Calculated properties

Within r²SCAN+SOC, rhombohedral BaZn₂Al (11-20) in No. 166 (8.8 Å film) is found to have an electron work function of 3.19 eV. Cd_Mg (site 2 of 3) in monoclinic SrMg₉Y₂ in No. 12 (1 in 27) was studied in HSE, where its average DOS within approximately ±0.4 eV of the Fermi level equals 0.629 states/eV per atom.